First-principles data

Within hybrid DFT (HSE06), vanadium substituting for silicon in 4H-silicon carbide (4H polytype, charge -1, spin 1, on the quasi-cubic site of Si, about C3v symmetry, nucleus: C with 3 Si at 1.85 Å and 1 V at 2.06 Å, 2.06 Å from the atom with the most spin) is found to have an A(¹³C) principal value (smallest in magnitude) of -12.4 MHz, a ¹³C hyperfine tensor eigenvalue with the second-largest absolute value of -14.2 MHz, a principal ¹³C hyperfine coupling constant of largest magnitude of -14.2 MHz and a core-polarization contribution to the ¹³C isotropic hyperfine coupling constant of 1.56 MHz.